Simulation summary

amorphous Al2O3 film surface with an areal OH density of 7.2/nm², reaction [C2H3O2]* + Mo(PhEt)2 → [C2H3O2]Mo(PhEt)* + PhEt (Mo(PhEt)2 = bis(ethylbenzene)molybdenum) at a full inhibitor layer of acetic acid (bound by AcOH + OH* → C2H3O2* + H2O; 5.4 per nm²), 1.11 nm² supercell, gas pressure 10 Pa / transition-state theory on optB88-vdW//r2SCAN+rVV10 (remark: not checked against measurements; an unconfirmed saddle; one patch of a glass that a learned potential made; the reference layer relaxed to a lower form; the slab has a lower form; with estimated vibrations) / log10 of the net rate per site in s⁻¹, ignoring competing reactions (150 °C) -6.7 / log10 of the net rate per site in s⁻¹, ignoring competing reactions (250 °C) -5.8
bare Cu(111), reaction [C6H6N]* + TiI4 → I* + [C6H6N]TiI3 at a full inhibitor layer of aniline (bound by aniline → C6H6N* + ½ H2; 5.4 per nm²), less one molecule per cell,, 1.48 nm² cell, gas at 10 Pa / transition-state theory on rev-vdW-DF2//r2SCAN+rVV10 (remark: not checked against measurements; a lower path may exist; from a constrained structure, not a true saddle; the final products' energy is unknown; with estimated vibrations) / log10 of the net rate per site in s⁻¹, ignoring competing reactions (250 °C) -21.9 / log10 of the net rate per site in s⁻¹, ignoring competing reactions (400 °C) -17.2 / log10 of the net rate per site in s⁻¹, ignoring competing reactions (550 °C) -14.1
bare (100) face of TiN, reaction [C6H6N]* + AlHMe2 → Me* + [C6H6N]AlHMe* (AlHMe2 = hydridodimethylaluminium) at a full inhibitor layer of aniline (bound by aniline → C6H6N* + ½ H2; 4.5 per nm²), less one molecule per cell,, 1.78 nm² supercell, gas pressure 10 Pa / transition-state theory on optB88-vdW//r2SCAN+rVV10 (remark: not checked against measurements; a lower path may exist; from a constrained structure, not a true saddle; in the adsorbed product the ligand only bridges to the surface; its electronic state is in doubt; the product can fall back, so it assumes a further step that takes 1 s; the top may be a constrained point on the way into the layer; the top of the way in, as none of the reaction's own was located; with estimated vibrations) / log10 of the net rate per site in s⁻¹, ignoring competing reactions (150 °C) -7.6 / log10 of the net rate per site in s⁻¹, ignoring competing reactions (250 °C) -6.2 / log10 of the net rate per site in s⁻¹, ignoring competing reactions (350 °C) -5.8
amorphous Si3N4 with 4.3 NH2 and 4.3 NH per nm², carrying the product of N-H* + MoO2(acac)2 → N-MoO2(acac)* + Hacac, reaction MoO2(acac)* + H2 → MoHO2* + Hacac, 2.33 nm² supercell, gas pressure 10 Pa / transition-state theory on HSE06-D3(BJ)//r2SCAN+rVV10 (remark: not checked against measurements; its edge-sharing tetrahedra may be unusually reactive; one patch of a glass that a learned potential made; the precursor's own reaction is doubtful; the reference surface relaxed to a lower form; the slab has a lower form) / log10 of the net rate per site in s⁻¹, ignoring competing reactions (150 °C) -13.8 / log10 of the net rate per site in s⁻¹, ignoring competing reactions (250 °C) -10.6 / log10 of the net rate per site in s⁻¹, ignoring competing reactions (350 °C) -8.5 / log10 of the net rate per site in s⁻¹, ignoring competing reactions (450 °C) -6.9
amorphous HfO2 with 6.7 OH per nm², reaction HfCl4 → HfCl3* + Cl* at a full inhibitor layer of butanoic acid (bound by nPrCOOH + OH* → C4H7O2* + H2O; 5.0 per nm²), 1.19 nm² cell, gas at 10 Pa / transition-state theory on optB88-vdW//r2SCAN+rVV10 (remark: not checked against measurements; from a constrained structure, not a true saddle; in the adsorbed product the ligand only bridges to the surface; one patch of a glass that a learned potential made; other bonds change too; the inhibitors move aside, over an unknown barrier; the product can fall back, so it assumes a further step that takes 1 s; the top may be a constrained point on the way into the layer; the top of the way in, as none of the reaction's own was located; with estimated vibrations) / log10 of the net rate per site in s⁻¹, ignoring competing reactions (150 °C) -12.6 / log10 of the net rate per site in s⁻¹, ignoring competing reactions (250 °C) -10.5 / log10 of the net rate per site in s⁻¹, ignoring competing reactions (350 °C) -10.2
pristine W(110), reaction HfCl4 → HfCl3* + Cl* at a full inhibitor layer of 1-octanethiol (bound by OctSH → C8H17S* + ½ H2; 6.1 per nm²), 1.48 nm² supercell, gas pressure 10 Pa / transition-state theory on r2SCAN+rVV10 (remark: not checked against measurements; a higher saddle may lie on the way; an unconfirmed saddle; the product can fall back, so it assumes a further step that takes 1 s; with estimated vibrations) / log10 of the net rate per site in s⁻¹, ignoring competing reactions (150 °C) -43.2 / log10 of the net rate per site in s⁻¹, ignoring competing reactions (250 °C) -37.6 / log10 of the net rate per site in s⁻¹, ignoring competing reactions (350 °C) -33.8
amorphous Ta2O5 film surface with an areal OH density of 4.7/nm², reaction O-H* + Ru(EtCp)(dmpd) → O-Ru(EtCp)* + Hdmpd (Ru(EtCp)(dmpd) = (2,4-dimethylpentadienyl)(ethylcyclopentadienyl)ruthenium), 1.27 nm² supercell, gas pressure 10 Pa / transition-state theory on rev-vdW-DF2//r2SCAN+rVV10 (remark: this method missed its lab check on sticking probabilities; a lower path may exist; one patch of a glass that a learned potential made; the product can fall back, so it assumes a further step that takes 1 s; the saddle may be that of another motion; the slab has a lower form) / log10 of the net rate per site in s⁻¹, ignoring competing reactions (250 °C) -5.2 / log10 of the net rate per site in s⁻¹, ignoring competing reactions (350 °C) -3.5 / log10 of the net rate per site in s⁻¹, ignoring competing reactions (450 °C) -2.3
Ru(0001)-(1×1)-H with H in fcc sites, reaction Ru(dmbd)(CO)3 → Ru(dmbd)(CO)2* + CO* (Ru(dmbd)(CO)3 = tricarbonyl(2,3-dimethylbutadiene)ruthenium), 1.01 nm² supercell, gas pressure 10 Pa / transition-state theory on r2SCAN+rVV10 (remark: this method missed its lab check on sticking probabilities; another reaction may be faster; the product can fall back, so it assumes a further step that takes 1 s; the saddle may be that of another motion; with estimated vibrations) / log10 of the net rate per site in s⁻¹, ignoring competing reactions (150 °C) -7.5 / log10 of the net rate per site in s⁻¹, ignoring competing reactions (250 °C) -8.3 / log10 of the net rate per site in s⁻¹, ignoring competing reactions (350 °C) -8.9 / log10 of the net rate per site in s⁻¹, ignoring competing reactions (450 °C) -9.2